## one CO2 molecule on free-standing monolayer h-BN with a pyrene-shaped 16-atom pore (four fused rings) whose 10 edge atoms are each terminated by one H, physisorption site on the upper side (defect sides inequivalent after relaxation)
r2SCAN+rVV10 results
longest intramolecular C-O bond length: 1.172 Å
greatest distance by which a membrane atom is displaced: 0.19 Å
net spin magnetic moment μs: 0.00 μ_B